First-principles data

crystal; space group; system; theory; remark; result
orthorhombic RhSi; No. 62; freestanding [010]-oriented nanowire, 1.06 nm in diameter,, 20 atoms/cell, cell formula Rh10Si10, 300 K, I ∥ wire axis; DFT (r2SCAN); "not checked against measurements; magnetic here, unlike the bulk, perhaps spuriously; functionals differ widely on its moments; another spin state competes; another spin state is nearly tied, and may conduct very differently"; percentage of ballistic conductance carried by majority-spin electrons 54 %
SiH2CH3 adsorbed on a silicon-terminated TaSi2(10-12) slab precovered with 9.2 chlorine atoms per nm²; -; 1.53 nm² of surface per periodic cell; rev-vdW-DF2; "this method missed its lab check on clean surfaces; the surface itself rearranges; the layer rearranges into a higher form than its reference, and a lower one may exist; an adsorbed state may be short-lived; the layer has a lower arrangement that the search missed; may include a further rebuilding of the surface; the layer is metastable"; "E_f [CH4(g)/SiH4(g)/H2(g) reference] 0.78 eV; weakening of adsorption relative to the clean surface (positive if weaker) 1.61 eV"